Computed values

At the MACE-MPA-0 (machine-learned potential) level, Sr2SnTe3 [P-3m1] (remark: without LO-TO splitting) shows an ω_max(Γ) of 150 cm⁻¹.
At the r2SCAN+D3(BJ)-ATM level, ordered AuAl0.5Ga0.5O2 [R-3m] (remark: without LO-TO splitting) shows an ω_max(Γ) of 741 cm⁻¹.
According to GFN1-xTB (tight binding), B2PN [I-42d] (remark: without LO-TO splitting) has an ω_max(Γ) of 897 cm⁻¹.
According to SevenNet-0 (machine-learned potential), MnFeCo20Pt2 [Amm2] (remark: without LO-TO splitting) has an ω_max(Γ) of 282 cm⁻¹.